Computed values

ScPt2Al (P63/mmc) by DFT-PBEsol => formation energy -1.16 eV/atom